Computed values

Cs2NaGdBr6 (Fm-3m) by r2SCAN+rVV10 shifted to the HSE06 gap -> static refractive index n(0) 1.71, electronic dielectric constant 2.92, n at 589 nm 1.74, Abbe number V$_{d}$ 41, threshold energy for direct absorption of 1 per micrometer 5.33 eV, calculated absorption edge offset above E$_{g}$ 0.07 eV
K$_{3}$NpCl$_{6}$ (P2$_{1}$/c) by r2SCAN+rVV10 shifted to the HSE06 gap -> static refractive index n(0) 1.60, electronic dielectric constant 2.57, n at 589 nm 1.62, long-wavelength refractive-index anisotropy 0.017, birefringence Δn at 589 nm 0.020, Abbe number V$_{d}$ 45
Ca(BF4)2 (C2/c) by r2SCAN shifted to the HSE06 gap -> static refractive index n(0) 1.29, electronic dielectric constant 1.67, n at 589 nm 1.30, long-wavelength refractive-index anisotropy 0.012, birefringence Δn at 589 nm 0.012, Abbe number V$_{d}$ 140; vs lab value: Ca(BF4)2 (Pbca): refractive index 1.36 (single crystal, at 589 nm, middle principal value), size of the birefringence 0.002 (single crystal, at 589 nm)
Sr$_{2}$NiPaO$_{6}$ (C2/m) by r2SCAN+U shifted to the HSE06 gap -> static refractive index n(0) 2.23, electronic dielectric constant 4.99, n at 589 nm 2.49, long-wavelength refractive-index anisotropy 0.291, birefringence Δn at 589 nm 0.538, threshold energy for direct absorption of 1 per micrometer 2.07 eV
DyAg(C2O4)(SO4)·H2O (C2/m) by r2SCAN+rVV10 shifted to the HSE06 gap -> static refractive index n(0) 1.69, electronic dielectric constant 2.84, n at 589 nm 1.71, long-wavelength refractive-index anisotropy 0.134, birefringence Δn at 589 nm 0.139, Abbe number V$_{d}$ 47
Na$_{2}$Sc$_{2}$HfSe$_{6}$ (C2/m) by r2SCAN+rVV10 shifted to the HSE06 gap -> static refractive index n(0) 2.59, electronic dielectric constant 6.69, n at 589 nm 2.89, long-wavelength refractive-index anisotropy 0.294, birefringence Δn at 589 nm 0.483, threshold energy for direct absorption of 1 per micrometer 2.72 eV
BaLaCuTeSe$_{2}$ (Pnma) by r2SCAN+rVV10 shifted to the HSE06 gap -> static refractive index n(0) 2.77, electronic dielectric constant 7.69, n at 589 nm 3.23, long-wavelength refractive-index anisotropy 0.032, birefringence Δn at 589 nm 0.093, threshold energy for direct absorption of 1 per micrometer 1.84 eV
YMn3(BO3)4 (R3) by r2SCAN+U shifted to the HSE06 gap -> static refractive index n(0) 2.00, electronic dielectric constant 4.00, n at 589 nm 2.11, long-wavelength refractive-index anisotropy 0.082, birefringence Δn at 589 nm 0.066, threshold energy for direct absorption of 1 per micrometer 2.74 eV
KMnF$_{3}$ (I4/mcm) by r2SCAN+U shifted to the HSE06 gap -> static refractive index n(0) 1.47, electronic dielectric constant 2.17, n at 589 nm 1.48, long-wavelength refractive-index anisotropy 0.002, birefringence Δn at 589 nm 0.003, Abbe number V$_{d}$ 75; vs lab value: KMnF3 (cubic perovskite, Pm-3m): electronic permittivity 2.1; KMnF3 (cubic, Pm-3m): refractive index 1.4464 (at 605 nm, 298 K)
C$_{8}$H$_{14}$S$_{4}$ (P-1) by r2SCAN+rVV10 shifted to the HSE06 gap -> static refractive index n(0) 1.81, electronic dielectric constant 3.27, n at 589 nm 1.84, long-wavelength refractive-index anisotropy 0.101, birefringence Δn at 589 nm 0.108, Abbe number V$_{d}$ 39
C$_{9}$H$_{12}$Cu$_{2}$N$_{8}$O$_{3}$ (P-1) by r2SCAN+rVV10 shifted to the HSE06 gap -> static refractive index n(0) 1.70, electronic dielectric constant 2.88, n at 589 nm 1.72, long-wavelength refractive-index anisotropy 0.278, birefringence Δn at 589 nm 0.300, Abbe number V$_{d}$ 36
C$_{12}$H$_{11}$CuIN$_{3}$O (P-1) by r2SCAN+rVV10 shifted to the HSE06 gap -> static refractive index n(0) 1.87, electronic dielectric constant 3.51, n at 589 nm 1.95, long-wavelength refractive-index anisotropy 0.152, birefringence Δn at 589 nm 0.171, Abbe number V$_{d}$ 11
Ba$_{3}$O(CO$_{4}$) (I4/mcm) by r2SCAN shifted to the HSE06 gap -> static refractive index n(0) 1.89, electronic dielectric constant 3.56, n at 589 nm 1.91, long-wavelength refractive-index anisotropy 0.000, birefringence Δn at 589 nm 0.001, Abbe number V$_{d}$ 45
ZnV2O4 (I41/a) by r2SCAN+U shifted to the HSE06 gap -> static refractive index n(0) 2.16, electronic dielectric constant 4.67, n at 589 nm 2.28, long-wavelength refractive-index anisotropy 0.100, birefringence Δn at 589 nm 0.154, Abbe number V$_{d}$ 9.1
CuNb$_{2}$O$_{6}$ (C2/m) by r2SCAN shifted to the HSE06 gap -> static refractive index n(0) 2.09, electronic dielectric constant 4.35, n at 589 nm 2.13, long-wavelength refractive-index anisotropy 0.158, birefringence Δn at 589 nm 0.168, Abbe number V$_{d}$ 32
RbEuBeF6 (P21/m) by r2SCAN shifted to the HSE06 gap -> static refractive index n(0) 1.43, electronic dielectric constant 2.03, n at 589 nm 1.43, long-wavelength refractive-index anisotropy 0.013, birefringence Δn at 589 nm 0.014, Abbe number V$_{d}$ 130
ZrGeTe3 (Pnma) by r2SCAN+rVV10 shifted to the HSE06 gap -> static refractive index n(0) 3.99, electronic dielectric constant 15.9, n at 589 nm 3.97, long-wavelength refractive-index anisotropy 0.688, birefringence Δn at 589 nm 1.153, threshold energy for direct absorption of 1 per micrometer 0.44 eV
La$_{5}$As$_{2}$O$_{10}$Cl (C2/m) by r2SCAN shifted to the HSE06 gap -> static refractive index n(0) 1.99, electronic dielectric constant 3.95, n at 589 nm 2.03, long-wavelength refractive-index anisotropy 0.065, birefringence Δn at 589 nm 0.070, Abbe number V$_{d}$ 34
In$_{2}$V$_{2}$O$_{7}$ (Fd-3m) by r2SCAN+U shifted to the HSE06 gap -> static refractive index n(0) 2.42, electronic dielectric constant 5.84, n at 589 nm 2.59, threshold energy for direct absorption of 1 per micrometer 2.62 eV, calculated absorption edge offset above E$_{g}$ 0.64 eV, threshold energy for direct absorption of 10 per micrometer 2.81 eV
Fe$_{2}$AsP$_{3}$ (Pm) by r2SCAN shifted to the HSE06 gap -> static refractive index n(0) 3.90, electronic dielectric constant 15.2, n at 589 nm 4.58, long-wavelength refractive-index anisotropy 0.227, birefringence Δn at 589 nm 0.558, threshold energy for direct absorption of 1 per micrometer 1.86 eV
K$_{2}$Hf(BO$_{3}$)$_{2}$ (R-3m) by r2SCAN shifted to the HSE06 gap -> static refractive index n(0) 1.70, electronic dielectric constant 2.89, n at 589 nm 1.72, long-wavelength refractive-index anisotropy 0.071, birefringence Δn at 589 nm 0.075, Abbe number V$_{d}$ 58
CrP$_{2}$O$_{7}$ (P2$_{1}$/c) by r2SCAN+U shifted to the HSE06 gap -> static refractive index n(0) 1.99, electronic dielectric constant 3.97, n at 589 nm 2.43, long-wavelength refractive-index anisotropy 0.296, birefringence Δn at 589 nm 0.709, threshold energy for direct absorption of 1 per micrometer 2.23 eV
As$_{4}$Se$_{2}$S$_{3}$ (C2/c) by r2SCAN+rVV10 shifted to the HSE06 gap -> static refractive index n(0) 2.98, electronic dielectric constant 8.86, n at 589 nm 3.66, long-wavelength refractive-index anisotropy 0.575, birefringence Δn at 589 nm 1.368, threshold energy for direct absorption of 1 per micrometer 1.73 eV
C$_{26}$H$_{18}$I$_{2}$N$_{2}$Pd (P-1) by r2SCAN+rVV10 shifted to the HSE06 gap -> static refractive index n(0) 2.06, electronic dielectric constant 4.24, n at 589 nm 2.24, long-wavelength refractive-index anisotropy 0.432, birefringence Δn at 589 nm 0.480, threshold energy for direct absorption of 1 per micrometer 2.68 eV
C$_{10}$H$_{18}$CdO$_{9}$ (C2/c) by r2SCAN+rVV10 shifted to the HSE06 gap -> static refractive index n(0) 1.65, electronic dielectric constant 2.72, n at 589 nm 1.68, long-wavelength refractive-index anisotropy 0.155, birefringence Δn at 589 nm 0.172, Abbe number V$_{d}$ 34
K6Tl2Sb3 (C2/c) by r2SCAN+rVV10 shifted to the HSE06 gap -> static refractive index n(0) 3.75, electronic dielectric constant 14.0, n at 589 nm 3.66, long-wavelength refractive-index anisotropy 1.371, birefringence Δn at 589 nm 1.221, threshold energy for direct absorption of 1 per micrometer 0.59 eV
AmICl (Pnma) by r2SCAN+rVV10 shifted to the HSE06 gap -> static refractive index n(0) 2.25, electronic dielectric constant 5.06, n at 589 nm 2.42, long-wavelength refractive-index anisotropy 0.053, birefringence Δn at 589 nm 0.097, threshold energy for direct absorption of 1 per micrometer 2.26 eV
NaRuCl$_{6}$ (R-3m) by r2SCAN+rVV10 shifted to the HSE06 gap -> static refractive index n(0) 2.20, electronic dielectric constant 4.85, n at 589 nm 2.88, long-wavelength refractive-index anisotropy 0.022, birefringence Δn at 589 nm 0.129, threshold energy for direct absorption of 1 per micrometer 2.02 eV
RbAcW$_{2}$O$_{8}$ (C2/m) by r2SCAN shifted to the HSE06 gap -> static refractive index n(0) 1.98, electronic dielectric constant 3.93, n at 589 nm 2.02, long-wavelength refractive-index anisotropy 0.020, birefringence Δn at 589 nm 0.023, Abbe number V$_{d}$ 33
Zr$_{11}$VO$_{24}$ (P1) by r2SCAN+U shifted to the HSE06 gap -> static refractive index n(0) 2.09, electronic dielectric constant 4.38, n at 589 nm 2.13, long-wavelength refractive-index anisotropy 0.062, birefringence Δn at 589 nm 0.067, Abbe number V$_{d}$ 40
Li$_{2}$Ag$_{2}$TiS$_{4}$ (I-42m) by r2SCAN shifted to the HSE06 gap -> static refractive index n(0) 2.32, electronic dielectric constant 5.40, n at 589 nm 2.49, long-wavelength refractive-index anisotropy 0.095, birefringence Δn at 589 nm 0.106, threshold energy for direct absorption of 1 per micrometer 2.88 eV
Ta$_{2}$Rh$_{2}$GaSb (I-42d) by r2SCAN shifted to the HSE06 gap -> static refractive index n(0) 4.12, electronic dielectric constant 17.0, n at 589 nm 5.33, long-wavelength refractive-index anisotropy 0.004, birefringence Δn at 589 nm 0.242, threshold energy for direct absorption of 1 per micrometer 1.67 eV